First-principles data

Crystal & Case & Functional & Remark & Energy barrier for transmission through the membrane from the physisorbed state on the upper side [eV] \\
\hline
one Xe atom on free-standing monolayer h-BN with a 16-atom hole (four rings, fused as in pyrene) whose 10 rim atoms each carry one H & relaxed defect asymmetric between its two sides, one designated the upper & RPBE-D3(0) on r²SCAN+rVV10 geometries & r2SCAN+rVV10 missed its lab check on the few such cases measured; partly strain, at r2SCAN+rVV10's lattice constant & 0.065 \\